Q: What does r²SCAN give for YRh₂Sn [I4/mmm]?
A: The interband ε2 (0.5 eV) is 13, the interband ε2 (0.75 eV) is 14, the interband ε2 (1 eV) is 17, the interband ε2 (1.25 eV) is 21, the interband ε2 (1.5 eV) is 22 and the interband ε2 (2 eV) is 17.

Task: estimate the r²SCAN result for ZrTi₂Pt₉ [P4/mmm].
Answer: interband ε2 (0.5 eV) 15, interband ε2 (0.75 eV) 19, interband ε2 (1 eV) 35, interband ε2 (1.25 eV) 31, interband ε2 (1.5 eV) 28 and interband ε2 (2 eV) 42

Q: What does r²SCAN give for Mg₄In₃Bi [Pmma]?
A: The interband ε2 (0.5 eV) is 171, the interband ε2 (0.75 eV) is 84, the interband ε2 (1 eV) is 54, the interband ε2 (1.25 eV) is 33, the interband ε2 (1.5 eV) is 26 and the interband ε2 (2 eV) is 20.

Task: estimate the r²SCAN result for Ca₅Ag₃ [I4/mcm].
Answer: interband ε2 (0.5 eV) 80, interband ε2 (0.75 eV) 49, interband ε2 (1 eV) 34, interband ε2 (1.25 eV) 21, interband ε2 (1.5 eV) 13 and interband ε2 (2 eV) 5.8